Task: estimate the GGA-PBEsol result for Cu2CdSiS4 (space group Pc) (remark: without LO-TO splitting).
Answer: top zone-centre optical mode 507 cm⁻¹

Task: estimate the GAM result for NiAs-type AuSn (+1% uniaxial strain along [0001]) (remark: without LO-TO splitting).
Answer: top zone-centre optical mode 116 cm⁻¹

Q: What does HSE03 give for CsLi2BiBr6 (cesium lithium bismuth bromide) (space group R-3) (-1% biaxial strain in the (10-10) plane)?
A: The computed band gap E_g is 4.03 eV.

Task: estimate the r²SCAN result for ordered PbSe0.5Te0.5 (space group Pmm2).
Answer: ΔH_f -0.57 eV per atom

Task: estimate the HSE06+BSE result for ferroelectric LiTaO3 (space group R3c) (at 5 GPa).
Answer: binding energy of the first direct exciton 0.553 eV, spectral position of the lowest-energy bright exciton 5.163 eV and refractive index at 589 nm including excitonic effects 2.287
Experimentally, LiTaO3 (R3c) at ambient pressure has a refractive index of 2.18 (single crystal, at 633 nm, listed as n0).

Task: estimate the r²SCAN result for Sc2Ni2Ge (scandium nickel germanide) (space group Immm) (+2% biaxial strain in the (010) plane).
Answer: longest Ni bond length in the first coordination shell 2.833 Å and (010) out-of-plane strain -1.346 %

Task: estimate the EAM (force field) result for MoCu2 (space group P6/mmm).
Answer: G_VRH 41.85 GPa, aggregate Young's modulus Y (VRH) 111.5 GPa, c11 192.6 GPa, c12 81.67 GPa, c13 52.89 GPa and c33 239.0 GPa

Q: What does HSE06 give for the Sc-Mg compound Sc2Mg (space group Cmcm)?
A: The N(E) within ~0.4 eV of E_F is 0.958 states/eV per atom.

Q: What does GGA-PBEsol give for AuCd2AlSe4 (gold cadmium aluminum selenide) (space group I-42m)?
A: The min. optical phonon freq. at Γ (imag. as negative) is 11.24 cm⁻¹.

Task: estimate the optB88-vdW result for niobium ditelluride (NbTe2) (space group R3m).
Answer: N(E) within ~0.2 eV of E_F 1.029 states/eV per atom and mean Fermi speed 2.403 10⁵ m/s

Task: estimate the SevenNet-0 (machine-learned potential) result for CsRbSnBrCl3I2 (space group C2).
Answer: highest phonon frequency at q = 0 for the cell used in the calculation 256.1 cm⁻¹

Task: estimate the HSE06 result for the Mo-Pt-Zn compound MoPt3Zn2 (space group P4/mmm).
Answer: N(E) within ~0.4 eV of E_F 0.346 states/eV per atom

Task: estimate the PET-OMat-S (machine-learned potential) result for cadmium germanium phosphide (CdGeP2) (space group P-4m2).
Answer: mean phonon thermal conductivity κ_ph at a temperature of 300 K 15.21 W/m-K, basal-plane (⊥ c) lattice thermal conductivity at T = 300 K 17.13 W/m-K, lattice thermal conductivity parallel to c (300 K) 11.38 W/m-K and Tr(κ_L)/3 at 300 K with zero isotopic mass variance 16.59 W/m-K
Measurements on CdGeP2 (I-42d) find a thermal conductivity of 11 W/(m K) (298 K) and a thermal conductivity of 0.11 W/(cm K) (polycrystal, 298.2 K, n-type, stoichiometric).

Q: What does r2SCAN+rVV10+SOC give for B4NP2As (space group Pmm2)?
A: The conduction-band effective mass is 0.32 m0.

Q: What does PET-OMAD-S (machine-learned potential) give for ordered Sn0.6Si0.3Ge0.1 (space group R3m)?
A: The G_VRH is 23.14 GPa, the aggregate Young's modulus Y (VRH) is 60.35 GPa, the c11 is 86.41 GPa, the c12 is 35.00 GPa, the c13 is 31.02 GPa and the c33 is 95.75 GPa.

Task: estimate the GGA-PBEsol result for the La-Gd-Y-Bi compound LaGd3Y4Bi4 (space group C2/m).
Answer: average distance between La and its 8 nearest neighbours 3.248 Å and average distance between Gd and its 8 nearest neighbours 3.226 Å

Q: What does HSE06 give for the Sc-Zn-In compound Sc2ZnIn (space group P4/mmm)?
A: The min. optical phonon freq. at Γ (imag. as negative) is 114.5 cm⁻¹.

Q: What does vdW-DF-C09 give for GeHfO3 (space group R3m)?
A: The conduction-band effective mass is 0.70 m0.

Task: estimate the GGA-PBEsol result for the Ni-Cu-Zn compound Ni2CuZn5 (space group I4/mmm).
Answer: room-temperature resistivity 6.6 μΩ cm

Q: What does LDA give for the Ni-Ag-Zn compound Ni2AgZn (space group P4/mmm)?
A: The N(E) within ~0.2 eV of E_F is 0.400 states/eV per atom and the mean Fermi speed is 5.206 10⁵ m/s.

Task: estimate the GGA-PBEsol result for HfNbV2C4 (hafnium niobium vanadium carbide) (space group P2/m) (on the lattice of HfNbTi2C4).
Answer: N(E) within ~0.2 eV of E_F 0.482 states/eV per atom

Q: What does LDA+SOC give for Sc2GaAlN4 (space group P3m1) (remark: without LO-TO splitting)?
A: The top zone-centre optical mode is 755 cm⁻¹.

Q: What does r2SCAN+D3(BJ)-ATM give for Cs5CuAs2 (space group R-3m)?
A: The orientationally averaged effective hole mass (harmonic average) is 0.858 m0 and the highest phonon frequency at q = 0 for the cell used in the calculation is 262.9 cm⁻¹.

Task: estimate the r²SCAN result for PbCd2Te3 (lead cadmium telluride) (space group Pmn21).
Answer: conduction-band effective mass 0.43 m0

Task: estimate the r2SCAN+D3(BJ) result for HgPtCl6 (mercury platinum chloride) (space group C2/m) (+1.5% uniaxial strain along [001]).
Answer: V/N 24.7 Å³ per atom

Q: What does HSE06 give for Li3TaS4 (lithium tantalum sulfide) (space group P-43m)?
A: The computed band gap E_g is 4.25 eV.

Q: What does LDA give for the Hf-Ga-Al compound HfGaAl2 (space group P4/mmm) (remark: doubtful)?
A: The mean Fermi speed is 7.479 10⁵ m/s.

Q: What does LDA give for SrGe2Br3Cl3 (space group Cm) (remark: doubtful)?
A: The conduction-band effective mass is 0.72 m0.

Task: estimate the MACE-MPA-0 (machine-learned potential) result for Sc4CNO2 (space group I4/mmm) (remark: without LO-TO splitting).
Answer: top zone-centre optical mode 499 cm⁻¹

Task: estimate the HLE17 result for TiNH (space group F-43m) (on the lattice of ZrNH).
Answer: computed direct band gap 0.766 eV

Q: What does MACE-MPA-0 (machine-learned potential) give for the La-Lu-Sc-Cu compound LaLuScCu3 (space group I4/mmm)?
A: The V/N is 20.4 Å³ per atom.

Task: estimate the r²SCAN result for MgIn2SeSTe2 (space group P1).
Answer: V/N 31.8 Å³ per atom